Computed values

## α-cristobalite SiO2(101) with 4.9 single silanols per nm², band of the symmetric N-C stretch of CH3 bonded to N (2 modes per cell) at the reacting site after the step O-H* + HfCp(NMe2)3 → O-Hf(C5H5)(NMe2)2* + HNMe2, 1.6 nm² cell
PBEsol results
remark: not checked against measurements; the product may have lower forms
infrared intensity (per cell, field normal to the surface): 37 km/mol